Al4TaTi3 in C2/m, No. 12 | BEEF-vdW | density of states within about 0.2 eV of the Fermi energy 0.742 states/eV per atom
RuTa2 in P-3m1, No. 164 | r2SCAN+SOC | density of states within about 0.2 eV of the Fermi energy 0.363 states/eV per atom
Cr4HfNb in F-43m, No. 216, ε_biax = +3% in the (110) plane | r²SCAN | density of states within about 0.2 eV of the Fermi energy 0.599 states/eV per atom | strain energy 24.78 meV atom⁻¹ | half-trace of the in-plane stress tensor (compression negative) 8.883 GPa
LaRu2SiP in I4mm | mBEEF | density of states within about 0.2 eV of the Fermi energy 0.409 states/eV per atom
CuAl2-type CuIn2 | sX-LDA | density of states within about 0.2 eV of the Fermi energy 0.278 states/eV per atom
AlCa2Ge in Cmcm, No. 63 | MS-B86bl | density of states within about 0.2 eV of the Fermi energy 0.496 states/eV per atom
MgIrZn2 in I-4m2 | r2SCAN-L | density of states within about 0.2 eV of the Fermi energy 0.363 states/eV per atom | mean Fermi speed 6.544 10⁵ m/s
MoPt8 in I4/mmm, No. 139 | LDA | density of states within about 0.2 eV of the Fermi energy 1.003 states/eV per atom
FeLa2MnO6 in R-3, No. 148 | optB88-vdW+SOC | density of states within about 0.2 eV of the Fermi energy 0.320 states/eV per atom | largest atomic spin magnetic moment 3.449 μB | maximum magnitude of the site-projected orbital moment 0.055 μB
CuGeBi in F-43m | HSE06 | density of states within about 0.2 eV of the Fermi energy 0.256 states/eV per atom | mean Fermi speed 7.100 10⁵ m/s | C11 114.1 GPa | C12 49.35 GPa | C44 0.13 GPa
FeRh4 in I4/m, No. 87 | r²SCAN (remark: not the ground state) | density of states within about 0.2 eV of the Fermi energy 1.020 states/eV per atom | spin polarization near EF 18.80 % | largest atomic spin magnetic moment 3.393 μB
Sn2Se3 in R-3m | r2SCAN+rVV10 | density of states within about 0.2 eV of the Fermi energy 0.317 states/eV per atom
Sr2Cu2In in Immm | HSE12s | density of states within about 0.2 eV of the Fermi energy 0.403 states/eV per atom
NSc2 in R-3m, No. 166 | HSE06+D3(BJ) | density of states within about 0.2 eV of the Fermi energy 0.556 states/eV per atom | VRH shear modulus G 55.04 GPa | Hill Young's modulus EH 143.3 GPa | C11 275.3 GPa | C12 71.14 GPa | C13 36.85 GPa
InPtZnZr in F-43m, No. 216 | LDA | density of states within about 0.2 eV of the Fermi energy 0.422 states/eV per atom | mean Fermi speed 5.575 10⁵ m/s
MoNbTaW in F-43m, No. 216 | LDA | density of states within about 0.2 eV of the Fermi energy 0.561 states/eV per atom | mean Fermi speed 8.290 10⁵ m/s